DFT results

Zn3In2Se6 in #146, tin-for-indium substitution, site 3a at 0 0 0.5 by DD-RSH-CAM (remark: further charges may be stable) => ε(+/0) − Ev 1.99 eV, Ec − ε(+/0) 0.32 eV, ε(0/−) − Ev 2.13 eV, Ec − ε(0/−) 0.17 eV
InGaZnO4 in #10, antisite zinc on the gallium sublattice adjacent to a missing gallium atom, an ordered alloy by DFT-HSE06 (remark: the host may rearrange around Zn_Ga–v_Ga(-1)) => ε(−/3−) − Ev 1.98 eV, Ec − ε(−/3−) 1.00 eV
MgCd2Se2S in #36, missing sulfur atom by DFT-HSE06 (remark: further charges may be stable) => ε(2+/0) − Ev 1.31 eV, Ec − ε(2+/0) 1.15 eV
ordered Cu2Cd0.5Zn0.5SnS4 in #111, terbium-for-cadmium substitution by DFT-HSE06 (remark: 4f levels left out) => ε(+/0) − Ev 1.12 eV, Ec − ε(+/0) 0.01 eV
Ba2CaBi2 in Cmc21, interstitial H by DD-RSH-CAM => ε(+/−) − Ev 0.57 eV, Ec − ε(+/−) 0.90 eV
beta-Si3N4 in P63/m, C on Si's site next to O on N's site by DFT-r2SCAN => ε(+/0) − Ev 2.58 eV, ε(0/−) − Ev 3.31 eV, ε(−/2−) − Ev 3.86 eV
orthorhombic MgSnN2, aluminum-for-magnesium substitution by r²SCAN with HSE06 band edges => ε(+/0) − Ev 2.24 eV, Ec − ε(+/0) 0.03 eV
Cd2SnSiP4 in I-4, C on P's site by DD-RSH-CAM (remark: further charges may be stable) => ε(0/−) − Ev 0.27 eV, Ec − ε(0/−) 1.70 eV
ordered Mg0.75Zn0.25O in #221, native zinc interstitial by r²SCAN with HSE06 band edges (remark: further charges may be stable) => ε(2+/+) − Ev 3.28 eV, Ec − ε(2+/+) 0.92 eV, ε(+/0) − Ev 3.72 eV, Ec − ε(+/0) 0.48 eV
M-type LuTaO4 in C2/c, O vacancy, site 8f at 0.25 0.47 0.22 by DD-RSH-CAM => ε(2+/+) − Ev 4.29 eV, Ec − ε(2+/+) 2.64 eV, ε(+/0) − Ev 4.61 eV, Ec − ε(+/0) 2.33 eV, ε(0/−) − Ev 5.93 eV, Ec − ε(0/−) 1.01 eV
monoclinic HfO2 in #14, calcium-for-hafnium substitution adjacent to an indium-for-hafnium substitution by PBE0 (remark: the host may rearrange around Ca_Hf–In_Hf(0); the host may rearrange around Ca_Hf–In_Hf(-1)) => ε(0/−) − Ev 1.29 eV
BaSrGeS4 in #11, missing sulfur atom, site 4f at 0.5 0.01 0.25 by DD-RSH-CAM (remark: further charges may be stable; By its imaginary polar vibration the perfect crystal would distort at 0 K, and these numbers are for the undistorted form) => ε(2+/0) − Ev 1.84 eV, Ec − ε(2+/0) 2.47 eV
BiCuO2 in #11, antisite copper on the bismuth sublattice by r²SCAN+rVV10 with HSE06 band edges (remark: further charges may be stable) => ε(−/2−) − Ev 1.73 eV, Ec − ε(−/2−) 0.10 eV
ordered ZnSe0.8S0.2 in #160, aluminum-for-zinc substitution, site 3a at 0 0 0.2 by DFT-HSE06 => ε(+/0) − Ev 2.43 eV, Ec − ε(+/0) 0.02 eV
SrMgGe in #62, lithium-for-strontium substitution by DFT-HSE06 => ε(0/−) − Ev 0.00 eV, Ec − ε(0/−) 0.39 eV
La2SiO5 in #15, missing oxygen atom, site 8f at 0.02 0.09 0.89 by DD-RSH-CAM (remark: further charges may be stable) => ε(−/2−) − Ev 7.34 eV, Ec − ε(−/2−) 0.57 eV
Cu3PSe2S2 in Pmn21, interstitial H by DFT-HSE06 => ε(+/−) − Ev 0.77 eV, Ec − ε(+/−) 0.81 eV
Cu6NbVTe8 in #111, missing niobium atom by r²SCAN+rVV10 with HSE06 band edges (remark: further charges may be stable) => ε(+/0) − Ev 0.27 eV, Ec − ε(+/0) 1.08 eV, ε(0/−) − Ev 0.63 eV, Ec − ε(0/−) 0.72 eV, ε(−/2−) − Ev 0.98 eV, Ec − ε(−/2−) 0.37 eV
PbSb2O6-type CaSb2O6 in #162, missing antimony atom by r²SCAN with HSE06 band edges => ε(0/−) − Ev 2.63 eV, Ec − ε(0/−) 2.15 eV, ε(−/2−) − Ev 3.31 eV, Ec − ε(−/2−) 1.47 eV, ε(2−/3−) − Ev 3.68 eV, Ec − ε(2−/3−) 1.10 eV
corundum (Al2O3), hydrogen-for-oxygen substitution by DFT-HSE06 (remark: further charges may be stable) => ε(+/−) − Ev 7.00 eV, Ec − ε(+/−) 1.09 eV
Sc2Se3 in #70, bromine-for-selenium substitution, site 16e at 0.37 0.12 0.12 by DFT-HSE06 (remark: further charges may be stable) => ε(+/0) − Ev 1.44 eV, Ec − ε(+/0) 0.02 eV
rhombohedral LaAlO3 in R-3c, Al vacancy by r²SCAN with HSE06 band edges (remark: further charges may be stable) => ε(3+/+) − Ev 0.47 eV, Ec − ε(3+/+) 4.84 eV, ε(+/2−) − Ev 1.04 eV, Ec − ε(+/2−) 4.27 eV, ε(2−/3−) − Ev 1.14 eV, Ec − ε(2−/3−) 4.17 eV
MgB12C2 in Imma, C vacancy by r²SCAN with HSE06 band edges (remark: further charges may be stable) => ε(+/0) − Ev 0.89 eV, Ec − ε(+/0) 2.05 eV, ε(0/−) − Ev 1.65 eV, Ec − ε(0/−) 1.29 eV, ε(−/2−) − Ev 2.35 eV, Ec − ε(−/2−) 0.59 eV
Lu6WO12 in R-3, O vacancy, site 18f at 0.03 0.22 0.4 by r²SCAN with HSE06 band edges (remark: further charges may be stable) => ε(2+/+) − Ev 3.23 eV, Ec − ε(2+/+) 1.08 eV
alpha-BaHf(PO4)2, native barium interstitial by DFT-HSE06 (remark: further charges may be stable) => ε(2+/+) − Ev 6.13 eV, Ec − ε(2+/+) 0.70 eV, ε(+/0) − Ev 6.36 eV, Ec − ε(+/0) 0.46 eV
C6H6NNaO3S in #14, missing hydrogen atom, site 4e at 0.14 0.08 0.8 by r²SCAN+rVV10 with HSE06 band edges (remark: further charges may be stable) => ε(0/−) − Ev 2.74 eV, Ec − ε(0/−) 1.39 eV
2H-WS2, iron interstitial by r²SCAN+rVV10 with HSE06 band edges => ε(+/0) − Ev 0.87 eV, Ec − ε(+/0) 0.70 eV, ε(0/−) − Ev 1.37 eV, Ec − ε(0/−) 0.21 eV, ε(−/2−) − Ev 1.46 eV, Ec − ε(−/2−) 0.11 eV
Al6Ge5 in R-3c, N on Ge's site, site 12c at 0 0 0.14 by DD-RSH-CAM (remark: further charges may be stable) => ε(+/0) − Ev 0.29 eV, Ec − ε(+/0) 0.33 eV, ε(0/−) − Ev 0.38 eV, Ec − ε(0/−) 0.24 eV, ε(−/3−) − Ev 0.58 eV, Ec − ε(−/3−) 0.03 eV
C15H10CdO6 in #13, missing carbon atom, site 4g at 0.24 0.37 0.13 by DD-RSH-CAM => ε(+/0) − Ev 0.62 eV, Ec − ε(+/0) 3.99 eV
w-AlN, silicon-for-aluminum substitution adjacent to a native nitrogen interstitial by DFT-r2SCAN => ε(2+/+) − Ev 0.81 eV, ε(+/0) − Ev 1.19 eV
ZrSiO4 in #141, yttrium-for-zirconium substitution adjacent to a missing oxygen atom by DFT-HSE06 => ε(+/−) − Ev 3.67 eV, Ec − ε(+/−) 2.78 eV
CaSe2O5 in #61, chlorine-for-oxygen substitution, site 8c at 0.1 0.52 0.18 by DFT-HSE06 => ε(+/0) − Ev 2.40 eV, Ec − ε(+/0) 2.50 eV, ε(0/−) − Ev 2.95 eV, Ec − ε(0/−) 1.95 eV